Simulation summary

crystal & system & theory & quadrupole coupling eQVzz/h of ²⁷Al [MHz] & net spin on the atom (in its Voronoi cell) [electrons] \\
\hline
wurtzite AlN & lithium–carbon defect pair (Li$_{Al}$–C$_{N}$), charge -2, spin 1/2, about C3v symmetry, nucleus: Al with 4 N at 1.90 to 1.94 Å, 2.8 Å from the atom with the most spin & r2SCAN on HSE06 geometries & 5.16 & 0.009 \\
theta-Al$_2$O$_3$ & vacancy–nitrogen defect pair (V$_{Al}$–N$_{O}$), charge +1, spin 1/2, on the Al site with 4 O at a mean 1.77 Å and the O site with 3 Al at a mean 1.83 Å, about C1 symmetry, nucleus: Al with 6 O at 1.83 to 2.00 Å, 2.7 Å from the atom with the most spin & r2SCAN on HSE06 geometries & 3.53 & 0.015 \\